Calculated properties

Ti27C27H [P3m1], no spin by DFT (r2SCAN) => heat of formation -0.94 eV/atom